{"formula": "ZrFe4SiGe", "sg": "Cmmm", "xc": "rMS-RPBEl", "remark": "doubtful: it includes the strain energy of another functional's geometry", "ΔE_mix vs. P42/mnm ZrFe4Si2 and P42/mnm ZrFe4Ge2 [meV/atom]": 0.505}